Computed values

Compound & Symmetry & Method & Atomic volume [Å^3/atom] \\
\hline
hexagonal Y$_{3}$GaN$_{2}$ & P6$_{3}$/mmc, hexagonal & r2SCAN meta-GGA & 18.0 \\
Cu2InGaO4 & P-3m1 & HSE06 hybrid DFT & 12.3 \\
tetragonal Zn$_{10}$GeSi$_{8}$As$_{16}$Te$_{4}$ & I-4, tetragonal & r²SCANh & 22.8 \\
rhombohedral ZnTi$_{2}$N$_{3}$ & R3m, rhombohedral & r2SCAN meta-GGA & 10.2 \\
tetragonal Fe$_{3}$Co$_{4}$ & I4/mmm, tetragonal & r2SCAN meta-GGA & 11.3 \\
hexagonal ordered NaTa$_{0.5}$Nb$_{0.5}$O$_{2}$ & P-6m2, hexagonal & r2SCAN meta-GGA & 10.9 \\
tetragonal CuBe$_{7}$B$_{2}$ & P4mm, tetragonal & r2SCAN meta-GGA & 8.2 \\
rhombohedral CaOs$_{3}$PtSb$_{12}$ & R-3, rhombohedral & r2SCAN meta-GGA & 24.3 \\